## monoclinic Ba3Sr3TiO8 [C2/m]
rigid-ion Morse (force field) results
V/N: 18.9 Å3/atom

## rhombohedral Y3MoO6 [R-3], Mo-site W (site 2 of 2), 1 in 4
hybrid DFT (HSE06) results
theoretical largest spacing between adjacent energy levels near the Fermi level: 2.541 eV
theoretical gap between the highest occupied and lowest unoccupied levels: 2.541 eV
largest on-site spin moment: 2.008 μB

## tetragonal Pt5Ni4 [I4/mmm], (110) facet, 22.7 Å film
PET-OMat-S (machine-learned potential) results
E_surf: 1.97 J m⁻²

## Co2Ge3O8 [C2/m], (100) surface, 14.3 Å film
HISS results
E_vac − E_VBM: 6.73 eV